orthorhombic Pb4La4Th5O20 in Cmcm, #63 by r2SCAN -> D_calc 6.67 g/cm³, atomization energy per atom 6.69 eV atom⁻¹
CoSn-type RhPb by r2SCAN+rVV10 -> D_calc 12.46 g/cm³, decomposition energy (negative if stable) 8 meV atom⁻¹, atomization energy per atom 4.60 eV atom⁻¹, DOS(EF) 0.32 per eV per atom
orthorhombic K12Ir4O17 in Pmm2, #25 by r2SCAN -> D_calc 4.29 g/cm³, decomposition energy (negative if stable) 14 meV atom⁻¹, atomization energy per atom 3.99 eV atom⁻¹
rhombohedral OsTe15O48 in R-3, #148 by r2SCAN -> D_calc 6.46 g/cm³, decomposition energy (negative if stable) 19 meV atom⁻¹, atomization energy per atom 3.72 eV atom⁻¹
monoclinic BaBeSiO2F4 in P2_1, #4 by r2SCAN -> D_calc 3.66 g/cm³, decomposition energy (negative if stable) 40 meV atom⁻¹, atomization energy per atom 5.78 eV atom⁻¹
rhombohedral Li3InO3 in R-3c, #167 by r2SCAN+rVV10 -> D_calc 3.96 g/cm³, decomposition energy (negative if stable) 108 meV atom⁻¹, atomization energy per atom 4.19 eV atom⁻¹; vs lab value: Li3InO3 (P-3c1): density 4.4 g/cm³ (single crystal, X-ray density, X-ray diffraction)
tetragonal Bi2TeO6 in P4_2/mnm, #136 by r2SCAN -> D_calc 7.98 g/cm³, decomposition energy (negative if stable) 86 meV atom⁻¹, atomization energy per atom 3.83 eV atom⁻¹
tetragonal La2MgGe2 in P4/mbm, #127 by r2SCAN -> D_calc 5.69 g/cm³, decomposition energy (negative if stable) -22 meV atom⁻¹, atomization energy per atom 4.32 eV atom⁻¹, DOS(EF) 0.34 per eV per atom
NaZn3GaTeSe4 in P212121 by r2SCAN+rVV10 -> D_calc 5.17 g/cm³, decomposition energy (negative if stable) 47 meV atom⁻¹, atomization energy per atom 3.05 eV atom⁻¹
TaNF2 in Pnma by r2SCAN+rVV10 -> D_calc 7.55 g/cm³, decomposition energy (negative if stable) 88 meV atom⁻¹, atomization energy per atom 6.26 eV atom⁻¹
monoclinic BaSi5PN9 in Cm, #8 by r2SCAN -> D_calc 3.84 g/cm³, decomposition energy (negative if stable) 27 meV atom⁻¹, atomization energy per atom 5.73 eV atom⁻¹
trigonal Ge3Te5 in P-3m1, #164 by r2SCAN -> D_calc 6.03 g/cm³, decomposition energy (negative if stable) 104 meV atom⁻¹, atomization energy per atom 2.82 eV atom⁻¹, DOS(EF) 0.58 per eV per atom
rhombohedral Hf3N4 in R-3m, #166 by r2SCAN -> D_calc 11.70 g/cm³, atomization energy per atom 7.26 eV atom⁻¹; vs lab value: Hf3N4 (cubic (c-Hf3N4), I-43d): density 13.06 g/cm³
orthorhombic Cu(NO3)2 in Cmc2_1, #36 by r2SCAN+U+rVV10 -> D_calc 2.75 g/cm³
tetragonal CuReO4 in I-4, #82 by r2SCAN -> D_calc 3.81 g/cm³, decomposition energy (negative if stable) 37 meV atom⁻¹, atomization energy per atom 5.20 eV atom⁻¹; vs lab value: CuReO4 (phase not stated): density 5.7 g/cm³
monoclinic MnIn14GeTe8Se16 in Cm, #8 by r2SCAN+rVV10 -> D_calc 5.03 g/cm³, decomposition energy (negative if stable) 31 meV atom⁻¹, atomization energy per atom 3.25 eV atom⁻¹
hexagonal Mo2GaN in P6_3/mmc, #194 by r2SCAN -> D_calc 9.04 g/cm³, decomposition energy (negative if stable) 192 meV atom⁻¹, atomization energy per atom 4.93 eV atom⁻¹, DOS(EF) 0.82 per eV per atom
SrCaHf2O6 in Pmn21 by r2SCAN+rVV10 -> D_calc 7.37 g/cm³, atomization energy per atom 7.17 eV atom⁻¹
rhombohedral Sc6VO12 in R-3, #148 by r2SCAN -> D_calc 4.06 g/cm³, decomposition energy (negative if stable) 100 meV atom⁻¹, atomization energy per atom 6.74 eV atom⁻¹, DOS(EF) 0.43 per eV per atom
Ni6SnSb in Pmm2 by r2SCAN -> D_calc 9.82 g/cm³, decomposition energy (negative if stable) 17 meV atom⁻¹, atomization energy per atom 4.33 eV atom⁻¹, DOS(EF) 0.63 per eV per atom
triclinic K2SbAsF10 in P1, #1 by r2SCAN+rVV10 -> D_calc 3.62 g/cm³, decomposition energy (negative if stable) 23 meV atom⁻¹, atomization energy per atom 3.89 eV atom⁻¹
orthorhombic Ni2VPb in Cmcm, #63 by r2SCAN -> D_calc 9.35 g/cm³, atomization energy per atom 4.20 eV atom⁻¹, DOS(EF) 0.547 per eV per atom
BaGa4O7 in P312 by r2SCAN -> D_calc 5.72 g/cm³, atomization energy per atom 5.08 eV atom⁻¹
triclinic Co15V(TeO3)8F16 in P1, #1 by r2SCAN+U -> D_calc 5.43 g/cm³, decomposition energy (negative if stable) 14 meV atom⁻¹